Simulation summary

According to r²SCAN molecular dynamics, the recoil ejection of AlBr from the surface of Br/Al(110) at a coverage of 2.2 atoms/nm² (0.90 nm² cell, 0 K, one simulation of a 2.786 eV kick along the outward normal to the whole AlBr unit, which is anchored by 7 Al-Al bonds and whose Al sits 2.31 Å below the top atom) has a largest displacement of any substrate atom when the AlBr fragment breaks free of the surface of 0.18 Å. At the r²SCAN molecular dynamics level, the recoil ejection of AlF3 from the surface of fluorinated α-Al2O3(0001) with 15.3 bridging F per nm² (6.572 eV outward normal kick, whole AlF3 moiety with shared ligands, anchored by 3 Al-O and 3 F-Al bonds, Al 0.84 Å below the highest atom, 1.37 nm² cell, 0 K, 1 trajectory) (remark: may be off, as the trajectory didn't conserve energy well) shows a largest displacement of any substrate atom when the AlF3 fragment breaks free of the surface of 0.26 Å. According to r²SCAN molecular dynamics, the recoil ejection of OH from the surface of hydroxylated anatase TiO2(001), with 4.7 terminal OH per nm² (kick along the outward normal to the group OH as a whole, which has 1 O-Ti bond to the surface and whose O lies 0.75 Å below the highest atom, 1.28 nm² cell at 0 K, one trajectory after a recoil of 5.724 eV) has a largest displacement of any substrate atom when the OH fragment breaks free of the surface of 0.87 Å.